Computed values

At the DD-RSH-CAM with spin-orbit coupling level, Zn2AsN3 (space group Cmc2_1) shows a calculated band gap Eg of 3.48 eV. At the DFT-r2SCAN level, manganese (space group Im-3m) shows a mean energy for a set of vacant lattice sites of 1.34 eV. In experiments on MgSe (zincblende, F-43m), the band gap is 4.0 eV. At the r2SCANh level, B1 magnesium selenide shows a calculated band gap Eg of 3.00 eV. According to DFT-r2SCAN, the (100) surface of CuGa5Se8 (space group C2) has an E_surf of 0.40 J m⁻². According to DFT-r2SCAN, a (001)-oriented Cu3Pd4Si surface (space group I4/mmm) has an E_surf of 1.72 J m⁻². At the DFT-HSE06 level, Ca4DyO(BO3)3 (space group Cm) (remark: 4f levels left out) shows a calculated band gap Eg of 6.30 eV. According to r2SCAN+rVV10, a (100)-oriented CaAs2P surface (space group P-1) has an ionization energy of 3.71 eV. According to evGW0 from r2SCAN, Al2GeTe (space group P-4m2) has an evGW0 direct band gap of 2.08 eV. According to r2SCAN+rVV10, chalcopyrite magnesium germanium arsenide has a calculated density of 4.20 g/cm³, a decomposition energy (negative if stable) of 13 meV/atom and an atomisation energy per atom of 3.35 eV atom⁻¹. According to RPA on RPBE's orbitals, for r2SCAN's lowest face, Pr3Sn (space group Pm-3m) has a surface energy γ (RPA) of 1.25 J m⁻². According to r2SCAN+rVV10, the (102) surface of ZnIn2Te4 (space group I-4) has an E_surf of 0.51 J m⁻². At the DFT-r2SCAN level, interstitial Fe in Ti4AlC3 (space group P63/mmc) shows an effective volume of one added iron atom of 7.3 Å³ and a ΔM_tot of the cell on adding one Fe atom of 2.11 μ_B. According to DFT (LDA), Heusler GaZrNi2 has a magnetization M of 0.00 μB/atom. At the DFT-PBEsol level, a dilute Ag impurity in Zr4YN6 (space group Cmcm) shows an Y-site substitutional solution enthalpy of Ag of 2.49 eV, a solution energy of Ag on the Y site at saturation of 2.49 eV and a volume change per Ag atom substituting for Y of 2.2 Å³. According to r2SCAN+rVV10, Sr3Ge2O7 (space group P2_1/m) has a calculated density of 4.62 g/cm³, a decomposition energy (negative if stable) of 129 meV/atom and an atomisation energy per atom of 5.40 eV atom⁻¹. At the the study of adsorption in HSE06 (starting from r2SCAN's structures) level, the (001) surface of Ba5Bi2O2 (space group Pnma) (slab: large) (remark: at this coverage) shows a HSE06 ΔE_ads(H) of 0.13 eV. At the r2SCAN, against HSE06's band edges level, In-site Be in indium monosulfide (space group Pnnm) shows a defect donor level below the conduction band edge of 1.36 eV, an acceptor CTL w.r.t. VBM of 0.97 eV and a distance of the deepest charge transition level from the closer band edge of 0.97 eV. According to DFT-PBEsol, Mg4BaSi3 (space group P4/mmm) has a calculated density of 2.96 g/cm³, a decomposition energy (negative if stable) of -9 meV/atom and a N(EF) of 0.21 per eV per atom. At the DFT-r2SCAN level, a (131)-oriented ZnPtMg surface (space group Cmcm) shows a work function of 4.19 eV. According to r2SCAN+U, Sr7CuW16O48 (space group P1) has a mean atomic volume of 14.3 Å³ per atom. According to DFT-r2SCAN, AlRu2Pa (space group Fm-3m) has a magnetization M of 0.00 μB/atom. At the DFT-r2SCAN level, Tb2NiIr (space group P21/m) shows a modulus of rigidity of 34 GPa and a tensile modulus of 90 GPa. According to DFT-r2SCAN, BeCd4Te5 (space group I-4) has an electron density-of-states effective mass of 0.12 m₀, a DOS effective mass md* for holes of 1.58 m₀, a minimum energy separation to the next conduction band for states near the CBM of 2.03 eV, a smallest principal value of the conduction-band effective mass tensor of 0.13 m₀, an electron effective mass in the heaviest direction of 0.13 m₀ and an energy of the lowest opposite-spin conduction state above the conduction band minimum of 0.00 eV. According to DFT-r2SCAN, Sn2Pd3Na (space group P6mm) has a modulus of rigidity of 30 GPa and a tensile modulus of 81 GPa. According to DFT-r2SCAN, CaKP (space group P4/nmm) has a magnetization M of 0.00 μB/atom. According to DFT-r2SCAN, Mg2Sr2As3 (space group C2/m) has a mean atomic volume of 26.0 Å³ per atom. At the DFT-r2SCAN level, AlFeTm (space group Amm2) shows a current spin polarization P (majority minus minority) of 11 %, a lowest intraband plasma frequency over all polarization directions of 1.74 eV, a highest Drude plasma frequency along any direction of 2.57 eV, a ρ0λ of 25.7 10⁻¹⁶ Ω m², a ρλ along the best axis of 20.8 10⁻¹⁶ Ω m² and a resistivity–mean free path product along the least favorable axis of 40.1 10⁻¹⁶ Ω m². According to DFT-PBEsol, a (110)-oriented ZnCo2Si surface (space group P4/mmm) (treated as non-magnetic) has a work function of 4.92 eV. According to DFT-HSE06, SnZnCuAgTe4 (space group I-4) has a formation energy of -0.34 eV atom⁻¹. At the RPBE level, the (11-2) surface of MgAg2Cd2 (space group C2/m) (remark: relaxed again to a volume 8% larger than its try's) shows an oxygen adsorption energy calculated with the RPBE functional of 0.61 eV, a DFT-RPBE CO adsorption energy of -0.18 eV and a RPBE adsorption energy difference ΔE_O − ΔE_CO of 0.79 eV. At the DFT-r2SCAN level, CrMg16Sr7O24 (space group Cm) (remark: the magnetic order is undecided) shows a highest magnetic moment on any atom of 3.00 μ_B, a μ_0M_s of 0.08 T and an energy by which FM order is favored over the best competing order of 0.0 meV per magnetic atom. At the DFT-r2SCAN level, a (110)-oriented A15 Mo3Ge surface (space group Pm-3n) shows a work function of 4.56 eV.